Calculated properties

[HSE06] a Ge dangling bond (backed by three Ge) with added OH near the interface of HfO2 on Ge(001), 0.6 Å into the Ge from interface 2, the lower (001) face of Ge against HfO2 (remark: one site in one model; one charge is only metastable; a lower structure may be missing; the passivant also bonds to other atoms; a nearby site is lower; a lower state of another sort isn't counted; its depth differs with its charge; this method missed its lab check): (0/-1) charge transition level above the Ge VBM = 1.63 eV
[r²SCAN] H_i close to the Ge(001)–Al2O3 boundary, 6.8 Å from interface 2 into the Ge, lower (001) Ge face in contact with Al2O3, 2×Ge bonds for Q = +1, 1×Ge bonds for Q = -1 (remark: one site in one model; a metastable level in HSE06; not converged with the cell's size; the same calculation in HSE06 missed its lab check): (+1/0) charge transition level above the Ge VBM = 0.18 eV, (0/-1) charge transition level above the Ge VBM = 0.17 eV
[HISS] a regular Ge-Ge bond with added O near the interface of nitrided GeO2 on Ge(001), 1.1 Å into the Ge from interface 2 (remark: one site in one model; one charge is only metastable; the defect moves or rebonds away from this site; its rebonding leaves an atom further out short of a bond; the same calculation in HSE06 missed its lab check): (+2/0) charge transition level above the Ge VBM = -0.43 eV
[TASK] H_i close to the Ge(001)–SiO2 boundary, depth 4.2 Å in Ge (interface 2), bonded to 2 Ge in charge state +1 and to 1 Ge in charge state -1 (remark: one site in one model; its depth differs with its charge; the same calculation in HSE06 missed its lab check): (+1/0) charge transition level above the Ge VBM = 0.28 eV, (0/-1) charge transition level above the Ge VBM = 0.31 eV